Simulation summary

Q: What does DFT-r2SCAN give for La3Ru (Pnma, #62)?
A: The density is 6.90 g/cm³, the energy above competing phases is 25 meV/atom, the cohesive energy is 4.77 eV/atom and the states at Fermi level is 1.04 per eV per atom.